First-principles data

Within PBE+D3(BJ), an isolated sheet of NbSe2 (niobium diselenide) in P63/mmc, #194 (1 monolayer) is found to have a cleavage energy of 0.64 J/m2.